Calculated properties

KHgTlTe (space group F-43m) by HSE -> unit-cell parameter a 8.226 Å, mass density 6.821 g/cc, mean NN distance 3.562 Å, minimum interatomic distance 3.562 Å
BiSF, free-standing 2D crystal by WC (remark: doubtful) -> ionization energy 7.00 eV
MoSrF6 (space group Fm-3m) by MACE-MPA-0 (machine-learned potential) -> V/N 22.1 Å³ per atom
AlIn3P3As (space group Pmm2), neutral missing arsenic atom, 32-atom supercell, referenced to the pure elements by r2SCAN+D4 -> formation enthalpy 2.65 eV
In5NP2Sb2 (11-20) surface (space group R3m), 4.2 Å thick film by rev-vdW-DF2 (remark: doubtful: it includes the strain energy of another functional's geometry) -> surface energy 0.34 J/m^2
Ni6CoGe (space group Amm2), pair in the far arrangement by HSE -> max. atomic spin moment ms 2.243 μ_B
CaTiF6 (calcium fluorotitanate) (space group Fm-3m), (001) slab, 16.5 Å thick film by optB86b-vdW -> electron affinity 4.82 eV
Mo2WTaN4 (space group P-3m1), neutral missing tantalum atom, 32-atom supercell, referenced to the pure elements by r2SCAN+D3(BJ) -> formation enthalpy 0.93 eV